Computed values

| Compound | Symmetry | System | Theory | Result |
|---|---|---|---|---|
| hexagonal Pt<sub>5</sub>Cu | P-62m | +3.6% shear strain between [0001] and [1-100] | HSE06 | density of states within about 0.2 eV of the Fermi level 1.182 states/eV per atom; energy relative to the unstrained cell 1.993 meV/atom; shear stress 1.087 GPa |
| tetragonal BaCo<sub>2</sub>Ga<sub>2</sub> | I4/mmm | - | r2SCAN | density of states within about 0.2 eV of the Fermi level 0.457 states/eV per atom |